DFT results

Within HISS, a Va(Te)⁰ center (site 2 of 5) in HgZn5SeTe5 (Cm) (cell size N_atoms = 36) is found to have a calculated largest spacing between adjacent energy levels near the Fermi level of 1.722 eV and a calculated HOMO-LUMO energy gap ΔEHL of 1.722 eV.